GaMnV [I4mm] by LDA -> C13 161.0 GPa, C33 309.8 GPa, C44 100.3 GPa, Hill-averaged Poisson ratio 0.301, longitudinal sound velocity v_l (polycrystalline) 6.593 km/s, isotropic aggregate V_S 3.517 km/s
PdNb [Pmma], same cell size and shape as VPd by HISS -> lowest zone-centre optic mode frequency (negative when imaginary) 72.76 cm⁻¹
ZnAgHf [P-6m2] by r²SCAN -> bulk resistivity at room temperature 29.8 uOhm cm
BiLuO2I2 [P4mm] by rVV10 -> electron band mass 0.24 m₀